Calculated properties

PBEsol run on Nb3Mo2CrC2N4 (space group Cm) finished: density of states within about 0.4 eV of the Fermi energy = 0.363 states/eV per atom
TM run on Ir3Fe3Pd (space group Cmcm), P = 3 GPa finished: density of states within about 0.4 eV of the Fermi energy = 1.003 states/eV per atom, maximum local spin moment = 2.741 μ_B
rev-vdW-DF2 run on Ta2Te9 (space group C2/c) finished: density of states within about 0.4 eV of the Fermi energy = 0.354 states/eV per atom
PBEsol run on Lu6O3N2 (space group C2/m), biaxially strained by -0.75% in the (100) plane finished: density of states within about 0.4 eV of the Fermi energy = 0.314 states/eV per atom, strain-induced change in total energy = 1.555 meV per atom, mean in-plane stress σ_∥ (positive = tensile) = -2.379 GPa
r²SCAN run on Y9In3O2 (space group P-3m1), +5.4% [11-20]/[1-100] shear strain finished: density of states within about 0.4 eV of the Fermi energy = 0.790 states/eV per atom, strain-induced change in total energy = 8.998 meV per atom, shearing stress = 2.254 GPa
PBEsol run on MgCdSc3Ag (space group I4/mmm), biaxially strained by +2% in the (110) plane finished: density of states within about 0.4 eV of the Fermi energy = 1.037 states/eV per atom, strain-induced change in total energy = 5.103 meV per atom, mean in-plane stress σ_∥ (positive = tensile) = 1.826 GPa
vdW-DF2 run on Sc3RhGaAl2SnGe (space group Ima2) finished: density of states within about 0.4 eV of the Fermi energy = 0.382 states/eV per atom
OFR2 run on ordered Hf0.5Zr0.5Nb3N4 (space group Fmmm) finished: density of states within about 0.4 eV of the Fermi energy = 0.444 states/eV per atom
PBEsol run on PbPr2Sc2O7 (space group I4/mmm), at 2 GPa finished: density of states within about 0.4 eV of the Fermi energy = 0.982 states/eV per atom, spin polarization near E_F = 97.59 %, maximum local spin moment = 1.870 μ_B
PBEsol run on LaCrO4 (space group I41/a), spin-unpolarized finished: density of states within about 0.4 eV of the Fermi energy = 0.756 states/eV per atom, energy relative to the FM-initialized state = 171.4 meV per Cr atom
PBEsol run on VCoGe (space group P-43m) finished: density of states within about 0.4 eV of the Fermi energy = 0.542 states/eV per atom, ΔE vs. F-43m order = 285.7 meV per atom
PBEsol run on In2Se (space group Pnnm), P = 8 GPa finished: density of states within about 0.4 eV of the Fermi energy = 0.293 states/eV per atom
optPBE-vdW run on NbCo3NiAg (space group Cm), ordered Cm structure with 42% unlike-atom pairs finished: density of states within about 0.4 eV of the Fermi energy = 1.167 states/eV per atom, spin polarization near E_F = -32.26 %, maximum local spin moment = 0.705 μ_B
rev-vdW-DF2 run on TiNb3S8 (space group P-3m1), -1% biaxial strain in the (0001) plane finished: density of states within about 0.4 eV of the Fermi energy = 0.481 states/eV per atom, strain-induced change in total energy = 2.628 meV per atom, mean in-plane stress σ_∥ (positive = tensile) = -2.057 GPa
rev-vdW-DF2 run on CdGeTeO6 (space group P-31m), biaxially strained by -0.5% in the (0001) plane finished: density of states within about 0.4 eV of the Fermi energy = 0.582 states/eV per atom, strain-induced change in total energy = 0.723 meV per atom, mean in-plane stress σ_∥ (positive = tensile) = -1.544 GPa
PBEsol run on Nb11Ta (space group Cmmm), P = 6 GPa finished: density of states within about 0.4 eV of the Fermi energy = 1.347 states/eV per atom
vdW-DF-cx run on CrAs2 (space group Pnnm), ↑↓↑↓ spin order finished: density of states within about 0.4 eV of the Fermi energy = 0.570 states/eV per atom, maximum local spin moment = 1.828 μ_B, ΔE relative to the FM-initialised state = 82.05 meV per Cr atom
r²SCAN run on AgGaTe2 (space group Amm2) finished: density of states within about 0.4 eV of the Fermi energy = 0.244 states/eV per atom
HSE12 run on Au6In5Bi (space group R32) finished: density of states within about 0.4 eV of the Fermi energy = 0.297 states/eV per atom
PBEsol run on In5AsAlP7 (space group R3m), -1% biaxial strain in the (0001) plane finished: density of states within about 0.4 eV of the Fermi energy = 0.162 states/eV per atom, strain-induced change in total energy = 2.405 meV per atom, mean in-plane stress σ_∥ (positive = tensile) = -1.564 GPa
PBEsol run on Fe5Ni6Al (space group Immm) finished: density of states within about 0.4 eV of the Fermi energy = 0.795 states/eV per atom, spin polarization near E_F = -33.09 %, maximum local spin moment = 2.661 μ_B
AM05 run on Ba6Bi3Se2 (space group I4/mmm) finished: density of states within about 0.4 eV of the Fermi energy = 0.374 states/eV per atom
r²SCAN run on LaWO4 (space group C2/c), +2% biaxial strain in the (010) plane finished: density of states within about 0.4 eV of the Fermi energy = 0.454 states/eV per atom, strain-induced change in total energy = 7.587 meV per atom, mean in-plane stress σ_∥ (positive = tensile) = 4.274 GPa
PBEsol run on ordered NbSe0.5S0.5 (space group Cm), (001)-plane biaxial strain: +2%, cell clamped out of plane finished: density of states within about 0.4 eV of the Fermi energy = 0.670 states/eV per atom, strain-induced change in total energy = 15.76 meV per atom, mean in-plane stress σ_∥ (positive = tensile) = 7.805 GPa